Formula; Case; Method; Remark; Result
SiOCH, modeled as methylated amorphous SiO2 with 2.8 Si-CH3 and 1.4 OH per nm²; "(benzene)(1,3-cyclohexadiene)ruthenium adsorbed on a full inhibitor layer of bis(dimethylamino)dimethylsilane (bound by SiMe2(NMe2)2 + H* → SiC4H12N* + C2H7N; 0.7 per nm²), 1.45 nm² of surface per supercell"; transition-state theory on r2SCAN+rVV10; "not checked against measurements; one patch of a glass that a learned potential made; the slab may have a lower form; with estimated vibrations"; "molecular desorption activation energy from the local Arrhenius slope at 250 °C 0.56 eV; lg(A/s⁻¹) for desorption of the undissociated molecule, T = 250 °C 17.9; log10 of the molecular desorption rate constant in s⁻¹ at 150 °C 11.3; log10 of the molecular desorption rate constant in s⁻¹ at 250 °C 12.6"
a-Si3N4 with an areal density of 4.3 per nm² for NH2 and 4.3 per nm² for NH; ethanol adsorbed, 1.16 nm² of surface per supercell; transition-state theory on ωB97M-V//r2SCAN+rVV10; "not checked against measurements; one patch of a glass that a learned potential made; the slab has a lower form"; "molecular desorption activation energy from the local Arrhenius slope at 250 °C 0.74 eV; log10 of the molecular desorption rate constant in s⁻¹ at 150 °C 7.8; log10 of the molecular desorption rate constant in s⁻¹ at 250 °C 9.5; log10 of the molecular desorption rate constant in s⁻¹ at 350 °C 10.6; log10 of the molecular desorption rate constant in s⁻¹ at 450 °C 11.4"
bare W(110); "tetrakis(dimethylamido)hafnium adsorbed on a full inhibitor layer of trimethoxy(phenyl)silane (bound by SiPh(OMe)3 → SiC9H13O3* + ½ H2; 1.3 per nm²), less one molecule per cell,, 1.48 nm² cell"; transition-state theory on optB88-vdW//r2SCAN+rVV10; "not checked against measurements; with estimated vibrations"; "molecular desorption activation energy from the local Arrhenius slope at 250 °C 2.57 eV; log10 of the molecular desorption rate constant in s⁻¹ at 150 °C -7.0; log10 of the molecular desorption rate constant in s⁻¹ at 250 °C -1.1; log10 of the molecular desorption rate constant in s⁻¹ at 350 °C 2.9"
bare (0001) face of ruthenium; "HfCl4 adsorbed on a full inhibitor layer of hexafluoroacetylacetone (enol) (bound by Hhfac → C5HO2F6* + ½ H2; 2.5 per nm²), less one molecule per cell,, 1.57 nm² of surface per supercell"; transition-state theory on r2SCAN+rVV10; "not checked against measurements; with estimated vibrations"; "molecular desorption activation energy from the local Arrhenius slope at 250 °C 2.91 eV; lg(A/s⁻¹) for desorption of the undissociated molecule, T = 250 °C 17.6; log10 of the molecular desorption rate constant in s⁻¹ at 150 °C -17.0; log10 of the molecular desorption rate constant in s⁻¹ at 250 °C -10.4; log10 of the molecular desorption rate constant in s⁻¹ at 350 °C -5.9"